crystal & space group & theory & bulk elastic modulus [GPa] \\
\hline
Zr$_{2}$IrGa$_{3}$ & R$\bar{3}$m, rhombohedral & PET-OMat-S (machine-learned potential) & 137 \\
Tl$_{2}$YBiS$_{4}$ & P2/m, monoclinic & r²SCAN & 48 \\
Zr$_{2}$BiSb$_{3}$ & Fmm2, orthorhombic & MACE-MPA-0 (machine-learned potential) & 82 \\
Ag$_{7}$In & Fm$\bar{3}$m, cubic & HSE06 & 87 \\
NbTi$_{4}$N$_{5}$ & I4/mmm, tetragonal & SevenNet-0 (machine-learned potential) & 294 \\
WRu2Zn & P4/mmm & PET-OMat-S (machine-learned potential) & 219 \\
Rb$_{2}$CaMgSb$_{2}$ & P$\bar{4}$m2, tetragonal & PET-OMat-S+D3(BJ) (machine-learned potential) & 22 \\
InBi & Fm-3m & LDA & 54 \\